PET-OMAD-S (machine-learned potential) run on tetragonal MgPd₅Zn₂ (space group I4/mmm, No. 139), neutral Mg vacancy defect (VMg), 32-site supercell, all Δμ = 0 relative to the elemental phases finished: E_form = 3.41 eV
TM run on rhombohedral Sr₂IrCo (space group R3m, No. 160) finished: near-Fermi-level density of states (DOS, window half-width ≈ 0.4 eV) = 0.774 states/eV per atom, electron spin polarization in an energy window around E_F = -30.90 %, maximum site-projected spin moment = 1.312 μB
DFT-PBEsol run on PbC2N2S2 (space group C2/c), neutral N-on-C antisite, 28-atom cell, from the pure elements finished: E_form = 1.45 eV
DFT-HSE06 run on orthorhombic Mn₂Rh₃Si (space group Cmmm, No. 65) (remark: doubtful: it includes the strain energy of another functional's geometry) finished: formation enthalpy = -0.84 eV per atom
MACE-MPA-0 (machine-learned potential) run on tetragonal CeTiGe (space group P4/nmm, No. 129) finished: formation enthalpy = -0.58 eV per atom
rev-vdW-DF2 run on Sc5Co4Ga (space group P4/mmm), (101) surface, 9.2 Å film finished: work function Φ = 3.86 eV
DFT (LDA) run on CdInSbS (space group R3m), Cu substituting for Cd, 1 in 7 finished: calculated ε(lowest unoccupied) − ε(highest occupied) = 0.000 eV
DFT-PBEsol run on Sr2Nb2O7 (space group C2/m) (remark: doubtful) finished: average electron effective mass = 2.00 m_0
DFT-HSE06 run on orthorhombic CaPb₂ (space group Pnma, No. 62) finished: formation enthalpy = -0.37 eV per atom
DFT-PBEsol run on tetragonal La₂ZnIn (space group P4/mmm, No. 123) finished: bulk modulus K = 52 GPa
DFT-HSE06 run on (101)-oriented tetragonal Ba₂La₄Sb₃O₂ surface (space group I4/mmm, No. 139), 4.8 Å thin film (remark: doubtful: it includes the strain energy of another functional's geometry) finished: E_surf = 0.64 J/m^2
vdW-DF-cx run on (101̄0)-oriented hexagonal Ca₃Pt₂In₃ surface (space group P6̄2m, No. 189), 19.1 Å thin film (remark: doubtful: it includes the strain energy of another functional's geometry) finished: E_surf = 1.08 J/m^2
DFT-PBEsol run on (001)-oriented tetragonal TiGa₂ surface (space group I4₁/amd, No. 141), 6.0 Å thin film finished: E_surf = 1.48 J/m^2
MACE-MPA-0 (machine-learned potential) run on tetragonal CoCu₂Al₂ (space group I4mm, No. 107) finished: isotropic shear modulus μ (Hill approximation) = 50.85 GPa, E_VRH = 136.7 GPa, single-crystal elastic constant C11 = 158.9 GPa, single-crystal elastic constant C12 = 139.9 GPa, single-crystal elastic constant C13 = 126.4 GPa, single-crystal elastic constant C33 = 221.1 GPa
PET-OMAD-S (machine-learned potential) run on In3Ga2AlN3As3 (space group Cm) finished: polycrystalline longitudinal elastic wave velocity v_l = 4.836 km s⁻¹, polycrystalline shear wave velocity = 2.472 km s⁻¹, Debye temperature from elastic constants = 311.0 K
HISS run on Cd3ZnS3Te (space group P3m1), (11-20) surface, 10.3 Å film finished: ionisation energy = 6.07 eV